First-principles data

We ran LAK on r2SCAN geometries on an O atom (bonded to 4 In; 2.96 Å from the defect) at an O vacancy holding one H (charge -1; as H on metal; the missing O was bonded to 3 In; nearest metals In at 1.8 Å, In at 2.1 Å, In at 2.4 Å, In at 3.4 Å and In at 3.6 Å) in a-InZnO (In:Zn = 5:1) (remark: such values missed their lab check; a learned potential made the glass; it may ionize in a larger cell; metals trap two of the electrons, and in HSE06 such forms are almost never as stable as charge +1) and found that its quadrupole coupling C_Q of ¹⁷O is 2.97 MHz. We ran LAK on r2SCAN geometries on an O atom (bonded to 4 Zn; 2.94 Å from the defect) at interstitial H (charge -1; as H on metal; nearest metals Zn at 1.7 Å, Zn at 1.9 Å, Zn at 2.5 Å, Zn at 2.8 Å and Zn at 3.1 Å) in amorphous mixed oxide of indium, gallium and zinc in the atomic proportions 2:1:3 (remark: such values missed their lab check; a learned potential made the glass; usually not the lowest form at this charge; includes a lasting rearrangement of the glass) and found that its quadrupole coupling C_Q of ¹⁷O is -1.57 MHz. We ran PBE0-D3(BJ)/SMD//B3LYP-D4 on acid hydrolysis of the In–As bond in the InAs cluster model In(OH)<sub>2</sub>(H<sub>2</sub>O)-AsH<sub>2</sub> by aqueous H<sub>3</sub>O⁺ (3 additional explicit water molecules, 1 M etchant, hydrolysis) (remark: this method missed its lab check; the metal has fewer neighbors than in many solids, so may react far more easily than its film; the metal may hold too few waters; ωB97M-V's barriers on metals are below measured ones) and found that its log10 of the Eyring rate per bond in s⁻¹ (25 °C, 1 mol/L of etchant) is -2.7. When HfH(NH2)CpCl adsorbed on Hf/N-terminated HfN(100) is calculated with RPBE//rev-vdW-DF2 (remark: the same calculation in rev-vdW-DF2 missed its lab check), the formation energy (against Hf(s), CH4(g), HCl(g), NH3(g) and H2(g)) is 1.62 eV. We ran G0W0@ωB97X-D3(BJ)//ωB97X-D3(BJ) on gaseous AlEt3 (name: triethylaluminium) (remark: not checked against measurements) and found that its binding energy of occupied level 2 (counted from the highest, with levels of like energy grouped) is 11.9 eV, its binding energy of occupied level 3 (counted from the highest, with levels of like energy grouped) is 12.3 eV, its binding energy of occupied level 4 (counted from the highest, with levels of like energy grouped) is 12.7 eV, its binding energy of occupied level 5 (counted from the highest, with levels of like energy grouped) is 14.4 eV, its binding energy of occupied level 6 (counted from the highest, with levels of like energy grouped) is 14.8 eV and its binding energy of occupied level 7 (counted from the highest, with levels of like energy grouped) is 15.1 eV. We ran DFT-PBEsol on Mn at the Σ3 (112)[1-10] symmetric tilt grain boundary in fcc Rh (substituting for Rh, 1.41 solute atoms per nm²) (remark: the solute's site lies off the boundary plane) and found that its magnetic moment of the Mn solute is 2.94 μB. When gaseous Co(CO)(NO)(OH2) (name: aqua(carbonyl)(nitrosyl)cobalt) is calculated with G0W0@ωB97X-D3(BJ)//ωB97X-D3(BJ) (remark: not checked against measurements; spin-contaminated), the binding energy of occupied level 7 (counted from the highest, with levels of like energy grouped) is 9.7 eV, the binding energy of occupied level 8 (counted from the highest, with levels of like energy grouped) is 13.7 eV, the binding energy of occupied level 9 (counted from the highest, with levels of like energy grouped) is 14.9 eV, the binding energy of occupied level 10 (counted from the highest, with levels of like energy grouped) is 14.9 eV, the binding energy of occupied level 11 (counted from the highest, with levels of like energy grouped) is 15.4 eV and the binding energy of occupied level 12 (counted from the highest, with levels of like energy grouped) is 15.5 eV. We ran hybrid DFT (HSE06) on C_i near the SiO<sub>2</sub>/Si<sub>3</sub>N<sub>4</sub> interface (1.3 Å into the amorphous SiO2 from interface 2, bonded to 1 N + 1 O + 1 Si at charge +2, bonded to 1 O + 2 Si at charge -2) (remark: one site in one model; the defect moves or rebonds away from this site; its depth differs with its charge; this method missed its lab check) and found that its effective correlation energy U (charge +1) is -1.09 eV and its effective correlation energy U (charge 0) is 3.27 eV.